DFT-r2SCAN gives an O atom (bonded to 2 Ga and 1 Zn; 3.07 Å from the defect) at an O vacancy holding two H (charge +2; as one H on metal and a hydroxyl; the missing O was bonded to 1 Ga and 3 Zn; nearest metals Zn at 1.8 Å, Zn at 1.9 Å, Zn at 2.7 Å, Ga at 3.1 Å and In at 3.4 Å) in a-InGaZnO₄ (remark: such values missed their lab check; a learned potential made the glass; the sign means little, as η is near 1) an electric quadrupole coupling constant C_Q of the O-17 nucleus of 4.51 MHz and a η_Q of 0.95.